Computed values

Conduction-band electrons in CaTi₅O₁₁ in Pnma was studied in r2SCAN + spin-orbit coupling, where its Seebeck coefficient at 600 K and a carrier concentration of 1e+18 cm⁻³ equals -761 μV K⁻¹, its Seebeck coefficient at 600 K and a carrier concentration of 1e+19 cm⁻³ equals -563 μV K⁻¹, its Seebeck coefficient at 600 K and a carrier concentration of 1e+20 cm⁻³ equals -365 μV K⁻¹ and its Seebeck coefficient at 600 K and a carrier concentration of 1e+21 cm⁻³ equals -169 μV K⁻¹.
Within r2SCAN + spin-orbit coupling, conduction-band electrons in CdSiSb₂ in I4̄2d (remark: The undoped crystal's own electrons and holes change the coefficient by 10 μV/K or more up to 10¹⁸ per cm³ at 900 K, and the second set's often at heavier doping and lower temperature too. Those values hang on the gap, and on giving electrons and holes the same relaxation time. r2SCAN usually makes a gap too narrow. HSE06 gives these bands a gap of 0.84 eV) is found to have a Seebeck coefficient at 600 K and a carrier concentration of 1e+18 cm⁻³ of -397 μV K⁻¹, a Seebeck coefficient at 600 K and a carrier concentration of 1e+19 cm⁻³ of -268 μV K⁻¹, a Seebeck coefficient at 600 K and a carrier concentration of 1e+20 cm⁻³ of -167 μV K⁻¹ and a Seebeck coefficient at 600 K and a carrier concentration of 1e+21 cm⁻³ of -72 μV K⁻¹.
Within r2SCAN + spin-orbit coupling, holes in NaZnZr₂F₁₁ in C2/m is found to have a Seebeck coefficient at 600 K and a carrier concentration of 1e+18 cm⁻³ of 780 μV K⁻¹, a Seebeck coefficient at 600 K and a carrier concentration of 1e+19 cm⁻³ of 582 μV K⁻¹, a Seebeck coefficient at 600 K and a carrier concentration of 1e+20 cm⁻³ of 383 μV K⁻¹ and a Seebeck coefficient at 600 K and a carrier concentration of 1e+21 cm⁻³ of 182 μV K⁻¹.
Holes in barium ditelluride in Pnma was studied in r2SCAN + spin-orbit coupling (remark: The undoped crystal's own electrons and holes change the coefficient by 10 μV/K or more up to 10¹⁸ per cm³ at 600 K and up to 10¹⁹ at 900 K, and the second set's often at heavier doping and lower temperature too. Those values, of which some even have their sign reversed, hang on the gap, and on giving electrons and holes the same relaxation time. r2SCAN usually makes a gap too narrow. HSE06 gives these bands a gap of 0.76 eV), where its Seebeck coefficient at 600 K and a carrier concentration of 1e+18 cm⁻³ equals 296 μV K⁻¹, its Seebeck coefficient at 600 K and a carrier concentration of 1e+19 cm⁻³ equals 441 μV K⁻¹, its Seebeck coefficient at 600 K and a carrier concentration of 1e+20 cm⁻³ equals 253 μV K⁻¹ and its Seebeck coefficient at 600 K and a carrier concentration of 1e+21 cm⁻³ equals 79 μV K⁻¹.
Within r2SCAN + spin-orbit coupling, conduction-band electrons in AgMg₂AlSe₄ in I4̄2m is found to have a Seebeck coefficient at 600 K and a carrier concentration of 1e+18 cm⁻³ of -376 μV K⁻¹, a Seebeck coefficient at 600 K and a carrier concentration of 1e+19 cm⁻³ of -189 μV K⁻¹ and a Seebeck coefficient at 600 K and a carrier concentration of 1e+20 cm⁻³ of -59 μV K⁻¹.
Conduction-band electrons in Ga₂Se₅ in C2/m was studied in HSE06 + spin-orbit coupling, where its Seebeck coefficient at 600 K and a carrier concentration of 1e+18 cm⁻³ equals -504 μV K⁻¹, its Seebeck coefficient at 600 K and a carrier concentration of 1e+19 cm⁻³ equals -310 μV K⁻¹, its Seebeck coefficient at 600 K and a carrier concentration of 1e+20 cm⁻³ equals -147 μV K⁻¹ and its Seebeck coefficient at 600 K and a carrier concentration of 1e+21 cm⁻³ equals -45 μV K⁻¹.
Within r2SCAN + spin-orbit coupling, electrons in CaIn2P2 in P63/mmc (remark: The undoped crystal's own electrons and holes change the coefficient by 10 μV/K or more up to 10¹⁸ per cm³ at 900 K, and the second set's often at heavier doping and lower temperature too. Those values hang on the gap, and on giving electrons and holes the same relaxation time. r2SCAN usually makes a gap too narrow. HSE06 gives these bands a gap of 1.12 eV) is found to have a Seebeck coefficient at 600 K and a carrier concentration of 1e+18 cm⁻³ of -539 μV K⁻¹, a Seebeck coefficient at 600 K and a carrier concentration of 1e+19 cm⁻³ of -345 μV K⁻¹, a Seebeck coefficient at 600 K and a carrier concentration of 1e+20 cm⁻³ of -179 μV K⁻¹ and a Seebeck coefficient at 600 K and a carrier concentration of 1e+21 cm⁻³ of -94 μV K⁻¹.
Within HSE06 + spin-orbit coupling, holes in Bi2MgTe4 in R-3m is found to have a Seebeck coefficient at 600 K and a carrier concentration of 1e+18 cm⁻³ of -43 μV K⁻¹, a Seebeck coefficient at 600 K and a carrier concentration of 1e+19 cm⁻³ of 219 μV K⁻¹, a Seebeck coefficient at 600 K and a carrier concentration of 1e+20 cm⁻³ of 135 μV K⁻¹ and a Seebeck coefficient at 600 K and a carrier concentration of 1e+21 cm⁻³ of 88 μV K⁻¹.
Within r2SCAN + spin-orbit coupling, conduction-band electrons in CaMgGeO₄ olivine is found to have a Seebeck coefficient at 600 K and a carrier concentration of 1e+18 cm⁻³ of -477 μV K⁻¹, a Seebeck coefficient at 600 K and a carrier concentration of 1e+19 cm⁻³ of -282 μV K⁻¹ and a Seebeck coefficient at 600 K and a carrier concentration of 1e+20 cm⁻³ of -114 μV K⁻¹.
Conduction-band electrons in ordered Mg₀.₅Cd₀.₅Te in I4̄2d was studied in r2SCAN + spin-orbit coupling, where its Seebeck coefficient at 600 K and a carrier concentration of 1e+18 cm⁻³ equals -353 μV K⁻¹, its Seebeck coefficient at 600 K and a carrier concentration of 1e+19 cm⁻³ equals -170 μV K⁻¹ and its Seebeck coefficient at 600 K and a carrier concentration of 1e+20 cm⁻³ equals -54 μV K⁻¹.
Within HSE06 + spin-orbit coupling, holes in ordered Cd₀.₅Zn₀.₅Se₀.₅S₀.₅ in P3m1 is found to have a Seebeck coefficient at 600 K and a carrier concentration of 1e+18 cm⁻³ of 561 μV K⁻¹, a Seebeck coefficient at 600 K and a carrier concentration of 1e+19 cm⁻³ of 365 μV K⁻¹, a Seebeck coefficient at 600 K and a carrier concentration of 1e+20 cm⁻³ of 190 μV K⁻¹ and a Seebeck coefficient at 600 K and a carrier concentration of 1e+21 cm⁻³ of 84 μV K⁻¹.
Within r2SCAN + spin-orbit coupling, holes in Ba₂Y₂O₅ in C2/m is found to have a Seebeck coefficient at 600 K and a carrier concentration of 1e+18 cm⁻³ of 702 μV K⁻¹, a Seebeck coefficient at 600 K and a carrier concentration of 1e+19 cm⁻³ of 504 μV K⁻¹, a Seebeck coefficient at 600 K and a carrier concentration of 1e+20 cm⁻³ of 308 μV K⁻¹ and a Seebeck coefficient at 600 K and a carrier concentration of 1e+21 cm⁻³ of 128 μV K⁻¹.
Within r2SCAN + spin-orbit coupling, conduction-band electrons in HfIr₃B₄ in P6₃/m (remark: The undoped crystal's own electrons and holes change the coefficient by 10 μV/K or more up to 10²¹ per cm³ at 300 K, up to 10²¹ at 600 K and up to 10²¹ at 900 K, and the second set's often at heavier doping and lower temperature too. Those values, of which some even have their sign reversed, hang on the overlap, and on giving electrons and holes the same relaxation time. r2SCAN can close a real gap. HSE06 gives these bands no gap) is found to have a Seebeck coefficient at 600 K and a carrier concentration of 1e+18 cm⁻³ of 2 μV K⁻¹, a Seebeck coefficient at 600 K and a carrier concentration of 1e+19 cm⁻³ of 2 μV K⁻¹, a Seebeck coefficient at 600 K and a carrier concentration of 1e+20 cm⁻³ of 2 μV K⁻¹ and a Seebeck coefficient at 600 K and a carrier concentration of 1e+21 cm⁻³ of 11 μV K⁻¹.
Holes in PdSe₂O₅ in C2/c was studied in r2SCAN + spin-orbit coupling (remark: The undoped crystal's own electrons and holes change the coefficient by 10 μV/K or more up to 10¹⁸ per cm³ at 900 K, and the second set's often at heavier doping and lower temperature too. Those values hang on the gap, and on giving electrons and holes the same relaxation time. r2SCAN usually makes a gap too narrow. HSE06 gives these bands a gap of 2.84 eV), where its Seebeck coefficient at 600 K and a carrier concentration of 1e+18 cm⁻³ equals 761 μV K⁻¹, its Seebeck coefficient at 600 K and a carrier concentration of 1e+19 cm⁻³ equals 562 μV K⁻¹, its Seebeck coefficient at 600 K and a carrier concentration of 1e+20 cm⁻³ equals 364 μV K⁻¹ and its Seebeck coefficient at 600 K and a carrier concentration of 1e+21 cm⁻³ equals 160 μV K⁻¹.
Within r2SCAN + spin-orbit coupling, conduction-band electrons in cubic perovskite strontium germanate (remark: The undoped crystal's own electrons and holes change the coefficient by 10 μV/K or more up to 10¹⁸ per cm³ at 900 K, and the second set's often at heavier doping and lower temperature too. Those values hang on the gap, and on giving electrons and holes the same relaxation time. r2SCAN usually makes a gap too narrow. HSE06 gives these bands a gap of 2.01 eV) is found to have a Seebeck coefficient at 600 K and a carrier concentration of 1e+18 cm⁻³ of -367 μV K⁻¹, a Seebeck coefficient at 600 K and a carrier concentration of 1e+19 cm⁻³ of -181 μV K⁻¹ and a Seebeck coefficient at 600 K and a carrier concentration of 1e+20 cm⁻³ of -56 μV K⁻¹.
Holes in proustite (silver thioarsenite) was studied in HSE06 + spin-orbit coupling, where its Seebeck coefficient at 600 K and a carrier concentration of 1e+18 cm⁻³ equals 507 μV K⁻¹, its Seebeck coefficient at 600 K and a carrier concentration of 1e+19 cm⁻³ equals 311 μV K⁻¹ and its Seebeck coefficient at 600 K and a carrier concentration of 1e+20 cm⁻³ equals 134 μV K⁻¹.